formula & symmetry & case & functional & remark & substitution energy [eV] \\
\hline
Pt1 S3 Se1 Ti1 & P3m1, trigonal & Sb atom occupying a S lattice site (site 3 of 3), on 1 of 12 sublattice sites & SG4 & doubtful: it includes the strain energy of another functional's geometry & 1.63 \\
Fe11 Si5 & Pm$\bar{3}$m, cubic & In atom occupying a Si lattice site (site 3 of 3), on 1 of 10 sublattice sites & PET-OMat-S (machine-learned potential) & - & 2.93 \\
Ca1 Ga2 Mg5 & Immm, orthorhombic & Si atom occupying a Ga lattice site, on 1 of 6 sublattice sites & AM05 & doubtful: it includes the strain energy of another functional's geometry & 0.07 \\
rhombohedral Al4C3 & R-3m & Mn substituting for Al (site 2 of 2), 1 in 16 & GAM & - & 0.56 \\
Ge2 Ni1 Ru1 Ti2 & Pmn2$_{1}$, orthorhombic & Si atom occupying a Ge lattice site (next to 1 Ni, 3 Ru and 5 Ti), on 1 of 8 sublattice sites & DFT (PBEsol) & - & -0.74 \\
HfZrCTe & P-3m1 & W substituting for Hf, 1 in 8 & DFT (LDA) & doubtful: it includes the strain energy of another functional's geometry & 2.62 \\
Mg1 S4 Sn1 Tl2 & I$\bar{4}$2m, tetragonal & Bi atom occupying a Sn lattice site, on 1 of 4 sublattice sites & DFT (PBEsol) & - & 1.59 \\
ordered Hg$_{0.5}$Zn$_{0.5}$Se & P3m1, trigonal & Ga atom occupying a Zn lattice site (site 4 of 4), on 1 of 12 sublattice sites & SevenNet-l3i5 (machine-learned potential) & - & 0.36 \\
TaW3N4 & Pmm2 & Mo substituting for W (site 2 of 3), 1 in 12 & DFT (r2SCAN) & - & -0.61 \\
La1 Si1 Zn1 & P6$_{3}$/mmc, hexagonal & In atom occupying a Zn lattice site, on 1 of 12 sublattice sites & AM05 & doubtful: it includes the strain energy of another functional's geometry & 0.27 \\
Hf1 S3 Te1 Zr1 & P$\bar{3}$m1, trigonal & Br atom occupying a S lattice site (site 3 of 3), on 1 of 18 sublattice sites & MACE-MPA-0 (machine-learned potential) & doubtful: it includes the strain energy of another functional's geometry & 0.16 \\
Al3 As3 In1 P1 & P3m1, trigonal & S atom occupying a P lattice site (next to 3 Al and 1 In), on 1 of 6 sublattice sites & hybrid DFT (HSE06) & doubtful: it includes the strain energy of another functional's geometry & 0.82 \\
Rh1 Ta1 Zr2 & P4/mmm, tetragonal & Hf atom occupying a Ta lattice site, on 1 of 8 sublattice sites & PET-MAD-S 1.6 (machine-learned potential) & - & -0.08 \\
ordered Sc$_{0.75}$Ga$_{0.25}$N & C2/m, monoclinic & Si atom occupying a Ga lattice site, on 1 of 4 sublattice sites & SevenNet-l3i5 (machine-learned potential) & - & -0.47 \\
Mo1 Se10 Ta4 & Cm, monoclinic & Bi atom occupying a Ta lattice site (site 3 of 4), on 1 of 12 sublattice sites & PET-OMAD-S (machine-learned potential) & doubtful: it includes the strain energy of another functional's geometry & 3.64 \\
Cd1 Hg4 Se2 Te3 & F222, orthorhombic & Bi atom occupying a Te lattice site (next to 4 Hg), on 1 of 9 sublattice sites & DFT (PBEsol) & - & 1.20 \\
La2PdCu3Sn4 & C222 & Ge substituting for Sn (site 2 of 3), 1 in 12 & SevenNet-0 (machine-learned potential) & - & 0.08 \\
Co1 Mo1 Ni2 Si5 & I$\bar{4}$m2, tetragonal & Ti atom occupying a Mo lattice site, on 1 of 5 sublattice sites & DFT (PBEsol) & - & -1.74 \\
wolframite-type magnesium tungstate & - & Mn atom occupying a W lattice site, on 1 of 4 sublattice sites & r2SCAN+rVV10 & - & 5.48 \\
Al10 Mn3 & P6$_{3}$/mmc, hexagonal & Fe atom occupying a Mn lattice site, on 1 of 6 sublattice sites & DFT (PBEsol) & - & -0.25 \\
Pd3 Se2 Tl2 & R$\bar{3}$m, rhombohedral & S atom occupying a Se lattice site, on 1 of 8 sublattice sites & hybrid DFT (HSE06) & - & 0.02 \\
ordered Hg$_{0.5}$Zn$_{0.5}$Te & P6$_{3}$mc, hexagonal & Al atom occupying a Zn lattice site, on 1 of 8 sublattice sites & DFT (r2SCAN) & doubtful & 0.83 \\
Al1 Nb2 Ta1 & P4/mmm, tetragonal & Mo atom occupying a Ta lattice site, on 1 of 8 sublattice sites & r2SCAN+rVV10 & - & 0.04 \\
akimotoite (magnesium metasilicate) & - & Pd atom occupying a Mg lattice site, on 1 of 8 sublattice sites & DFT (r2SCAN) & - & 6.60 \\